First-principles data

The (100) surface plane of SnCu3Pt4 [I4/mmm, no. 139] (film thickness 10.0 Å) was studied in DFT-HSE06, where its calculated band-gap energy equals 0.00 eV.